Simulation summary

| formula | symmetry | functional | result |
|---|---|---|---|
| C6H18SSi2 | C2/c | r2SCAN+rVV10 | average QTAIM charge of Si 2.88 e; average QTAIM charge of C -0.80 e; average QTAIM charge of H 0.03 e; average QTAIM charge of S -1.45 e |
| tetragonal Rh4Zn2SnSi | P4/mmm | r²SCAN | average QTAIM charge of Rh -0.64 e; average QTAIM charge of Zn 0.53 e; average QTAIM charge of Sn 0.73 e; average QTAIM charge of Si 0.76 e |
| CrTiVS4 | Cm | r²SCAN | average QTAIM charge of Cr 1.36 e; average QTAIM charge of Ti 1.70 e; average QTAIM charge of V 1.36 e; average QTAIM charge of S -1.10 e |
| Ag2HgSiTe2Se2 | C2 | r2SCAN+rVV10 | average QTAIM charge of Ag 0.24 e; average QTAIM charge of Hg 0.29 e; average QTAIM charge of Si 1.56 e; average QTAIM charge of Te -0.30 e; average QTAIM charge of Se -0.86 e |
| triclinic CeAgI6 | P-1 | r2SCAN+rVV10 | average QTAIM charge of Ag 0.39 e; average QTAIM charge of Ce 1.83 e; average QTAIM charge of I -0.37 e |
| monoclinic RbTlCdSe2 | C2/m | r2SCAN+rVV10 | average QTAIM charge of Rb 0.80 e; average QTAIM charge of Tl 0.40 e; average QTAIM charge of Cd 0.76 e; average QTAIM charge of Se -0.98 e |
| tetragonal K3SeF7 | P4/mbm | r²SCAN | average QTAIM charge of K 0.91 e; average QTAIM charge of Se 2.32 e; average QTAIM charge of F -0.72 e |
| triclinic WBr3Cl | P-1 | r2SCAN+U+rVV10 | average QTAIM charge of W 1.88 e; average QTAIM charge of Br -0.45 e; average QTAIM charge of Cl -0.55 e |
| hexagonal Zr6MoBi2 | P-62m | r²SCAN | average QTAIM charge of Zr 0.94 e; average QTAIM charge of Mo -2.28 e; average QTAIM charge of Bi -1.68 e |
| tetragonal Ir2MoSi | P4/mmm | r²SCAN | average QTAIM charge of Ir -1.20 e; average QTAIM charge of Mo 0.83 e; average QTAIM charge of Si 1.56 e |
| tetragonal Hf3NbZn2 | P4/mmm | r²SCAN | average QTAIM charge of Hf 0.92 e; average QTAIM charge of Nb -0.62 e; average QTAIM charge of Zn -1.07 e |
| orthorhombic La3Au4Ga4 | Immm | r²SCAN | average QTAIM charge of La 1.63 e; average QTAIM charge of Au -1.29 e; average QTAIM charge of Ga 0.06 e |
| triclinic Sr2CdTcO6 | P-1 | r²SCAN | average QTAIM charge of Sr 1.64 e; average QTAIM charge of Cd 1.34 e; average QTAIM charge of Tc 2.54 e; average QTAIM charge of O -1.19 e |
| hexagonal YRh2B | P6_222 | r²SCAN | average QTAIM charge of Y 1.77 e; average QTAIM charge of Rh -0.83 e; average QTAIM charge of B -0.10 e |
| orthorhombic Ti3Pt4In | Pmma | r²SCAN | average QTAIM charge of Ti 1.46 e; average QTAIM charge of Pt -1.26 e; average QTAIM charge of In 0.67 e |
| monoclinic KAgZrTeSe2 | P2_1/m | r2SCAN+rVV10 | average QTAIM charge of K 0.81 e; average QTAIM charge of Ag 0.06 e; average QTAIM charge of Zr 1.99 e; average QTAIM charge of Te -0.66 e; average QTAIM charge of Se -1.10 e |